Al2 Cu3 La1 (space group Cmcm) / r2SCAN / imaginary part of the interband dielectric function at 3 eV: 12 / imaginary part of the interband dielectric function at 5 eV: 7.4
Be3 Cu4 Sc2 (space group Fmmm) / r2SCAN / imaginary part of the interband dielectric function at 0.5 eV: 72 / imaginary part of the interband dielectric function at 0.75 eV: 31 / imaginary part of the interband dielectric function at 1 eV: 32 / imaginary part of the interband dielectric function at 1.25 eV: 25 / imaginary part of the interband dielectric function at 1.5 eV: 21 / imaginary part of the interband dielectric function at 2 eV: 11
SrRhC2 (space group P41) / r2SCAN / imaginary part of the interband dielectric function at 3 eV: 9.4 / imaginary part of the interband dielectric function at 5 eV: 4.4
Ga3 Rh1 Sn2 Y3 (space group P-62m) / r2SCAN / imaginary part of the interband dielectric function at 0.5 eV: 14 / imaginary part of the interband dielectric function at 0.75 eV: 11 / imaginary part of the interband dielectric function at 1 eV: 15 / imaginary part of the interband dielectric function at 1.25 eV: 21 / imaginary part of the interband dielectric function at 1.5 eV: 29 / imaginary part of the interband dielectric function at 2 eV: 21
Li2La2Rh4B (space group I4/mmm) / r2SCAN / imaginary part of the interband dielectric function at 3 eV: 15 / imaginary part of the interband dielectric function at 5 eV: 8.5
Ca1 Ga6 Sc5 (space group C2/m) / r2SCAN / imaginary part of the interband dielectric function at 3 eV: 15 / imaginary part of the interband dielectric function at 5 eV: 8.7
Er4 Sb3 (space group I-43d) / r2SCAN+rVV10 / imaginary part of the interband dielectric function at 0.5 eV: 91 / imaginary part of the interband dielectric function at 0.75 eV: 16 / imaginary part of the interband dielectric function at 1 eV: 11 / imaginary part of the interband dielectric function at 1.25 eV: 18 / imaginary part of the interband dielectric function at 1.5 eV: 15 / imaginary part of the interband dielectric function at 2 eV: 12
In1 Pd5 Se2 (space group I4/mmm) / r2SCAN+rVV10 / imaginary part of the interband dielectric function at 3 eV: 11 / imaginary part of the interband dielectric function at 5 eV: 4.2
N3 S1 Zr4 (space group P6₃/mmc) / r2SCAN / imaginary part of the interband dielectric function at 3 eV: 3.7 / imaginary part of the interband dielectric function at 5 eV: 5.3
Mg2 Sc2 Tc1 (space group I4/mmm) / r2SCAN / imaginary part of the interband dielectric function at 0.5 eV: 83 / imaginary part of the interband dielectric function at 0.75 eV: 49 / imaginary part of the interband dielectric function at 1 eV: 38 / imaginary part of the interband dielectric function at 1.25 eV: 24 / imaginary part of the interband dielectric function at 1.5 eV: 17 / imaginary part of the interband dielectric function at 2 eV: 20
Ir2 Sb3 Sr3 (space group Cmcm) / r2SCAN+rVV10 / imaginary part of the interband dielectric function at 3 eV: 8.2 / imaginary part of the interband dielectric function at 5 eV: 7.0
Ag1 Cu1 Sc4 (space group F-43m) / r2SCAN / imaginary part of the interband dielectric function at 0.5 eV: 69 / imaginary part of the interband dielectric function at 0.75 eV: 41 / imaginary part of the interband dielectric function at 1 eV: 32 / imaginary part of the interband dielectric function at 1.25 eV: 32 / imaginary part of the interband dielectric function at 1.5 eV: 21 / imaginary part of the interband dielectric function at 2 eV: 23
Ge1 Ir2 Y2 (space group C2/c) / r2SCAN / imaginary part of the interband dielectric function at 0.5 eV: 61 / imaginary part of the interband dielectric function at 0.75 eV: 42 / imaginary part of the interband dielectric function at 1 eV: 32 / imaginary part of the interband dielectric function at 1.25 eV: 25 / imaginary part of the interband dielectric function at 1.5 eV: 21 / imaginary part of the interband dielectric function at 2 eV: 15
H1 Ta1 (space group Cccm) / r2SCAN / imaginary part of the interband dielectric function at 3 eV: 15 / imaginary part of the interband dielectric function at 5 eV: 13
Ca2FeZnN (space group P4/mmm) / r2SCAN / imaginary part of the interband dielectric function at 3 eV: 5.8 / imaginary part of the interband dielectric function at 5 eV: 4.3
Chevrel-phase BaMo₆S₈ / r2SCAN / imaginary part of the interband dielectric function at 3 eV: 14 / imaginary part of the interband dielectric function at 5 eV: 10
In1 Ir1 Mg1 Rh1 (space group F-43m) / r2SCAN / imaginary part of the interband dielectric function at 3 eV: 11 / imaginary part of the interband dielectric function at 5 eV: 7.4
Ge3 Mg1 Sr2 Zn4 (space group P-4m2) / r2SCAN / imaginary part of the interband dielectric function at 3 eV: 19 / imaginary part of the interband dielectric function at 5 eV: 5.8
C4 Sc1 Ta3 (space group Cmmm) / r2SCAN / imaginary part of the interband dielectric function at 3 eV: 11 / imaginary part of the interband dielectric function at 5 eV: 13
In1 Sn3 (space group P-6m2) / r2SCAN / imaginary part of the interband dielectric function at 3 eV: 6.4 / imaginary part of the interband dielectric function at 5 eV: 1.4
C1 Hf2 Zn1 (space group R-3m) / r2SCAN / imaginary part of the interband dielectric function at 0.5 eV: 13 / imaginary part of the interband dielectric function at 0.75 eV: 17 / imaginary part of the interband dielectric function at 1 eV: 25 / imaginary part of the interband dielectric function at 1.25 eV: 29 / imaginary part of the interband dielectric function at 1.5 eV: 33 / imaginary part of the interband dielectric function at 2 eV: 11
Au6 Mg1 (space group P4/mmm) / r2SCAN / imaginary part of the interband dielectric function at 0.5 eV: 51 / imaginary part of the interband dielectric function at 0.75 eV: 23 / imaginary part of the interband dielectric function at 1 eV: 25 / imaginary part of the interband dielectric function at 1.25 eV: 29 / imaginary part of the interband dielectric function at 1.5 eV: 27 / imaginary part of the interband dielectric function at 2 eV: 9.2
Au1 Cu7 Pt4 (space group P-3m1) / r2SCAN / imaginary part of the interband dielectric function at 0.5 eV: 104 / imaginary part of the interband dielectric function at 0.75 eV: 55 / imaginary part of the interband dielectric function at 1 eV: 33 / imaginary part of the interband dielectric function at 1.25 eV: 26 / imaginary part of the interband dielectric function at 1.5 eV: 21 / imaginary part of the interband dielectric function at 2 eV: 14
Al7 La3 Mg2 (space group R-3m) / r2SCAN / imaginary part of the interband dielectric function at 0.5 eV: 76 / imaginary part of the interband dielectric function at 0.75 eV: 64 / imaginary part of the interband dielectric function at 1 eV: 56 / imaginary part of the interband dielectric function at 1.25 eV: 44 / imaginary part of the interband dielectric function at 1.5 eV: 30 / imaginary part of the interband dielectric function at 2 eV: 31
La3 Rh4 Si4 (space group I-43m) / r2SCAN / imaginary part of the interband dielectric function at 3 eV: 13 / imaginary part of the interband dielectric function at 5 eV: 8.5
Cu1 Ga5 Mg4 (space group I4) / r2SCAN / imaginary part of the interband dielectric function at 0.5 eV: 60 / imaginary part of the interband dielectric function at 0.75 eV: 55 / imaginary part of the interband dielectric function at 1 eV: 38 / imaginary part of the interband dielectric function at 1.25 eV: 38 / imaginary part of the interband dielectric function at 1.5 eV: 42 / imaginary part of the interband dielectric function at 2 eV: 39
Sr2Ag2BiAs (space group P-6m2) / r2SCAN+rVV10 / imaginary part of the interband dielectric function at 3 eV: 14 / imaginary part of the interband dielectric function at 5 eV: 6.1
MgPd2Sn (space group Fm-3m) / r2SCAN / imaginary part of the interband dielectric function at 0.5 eV: 18 / imaginary part of the interband dielectric function at 0.75 eV: 4.1 / imaginary part of the interband dielectric function at 1 eV: 1.9 / imaginary part of the interband dielectric function at 1.25 eV: 1.0 / imaginary part of the interband dielectric function at 1.5 eV: 0.66 / imaginary part of the interband dielectric function at 2 eV: 1.5
Ni2SbTe2 (space group P63/mmc) / r2SCAN+rVV10 / imaginary part of the interband dielectric function at 0.5 eV: 52 / imaginary part of the interband dielectric function at 0.75 eV: 37 / imaginary part of the interband dielectric function at 1 eV: 36 / imaginary part of the interband dielectric function at 1.25 eV: 40 / imaginary part of the interband dielectric function at 1.5 eV: 19 / imaginary part of the interband dielectric function at 2 eV: 25
Al5 Nb1 Zr6 (space group P2/m) / r2SCAN / imaginary part of the interband dielectric function at 3 eV: 17 / imaginary part of the interband dielectric function at 5 eV: 9.0
Ca3YAg4 (space group P4/mmm) / r2SCAN / imaginary part of the interband dielectric function at 3 eV: 4.3 / imaginary part of the interband dielectric function at 5 eV: 3.1
Al1 Mg1 Sc2 (space group P4/mmm) / r2SCAN / imaginary part of the interband dielectric function at 0.5 eV: 24 / imaginary part of the interband dielectric function at 0.75 eV: 20 / imaginary part of the interband dielectric function at 1 eV: 29 / imaginary part of the interband dielectric function at 1.25 eV: 30 / imaginary part of the interband dielectric function at 1.5 eV: 37 / imaginary part of the interband dielectric function at 2 eV: 22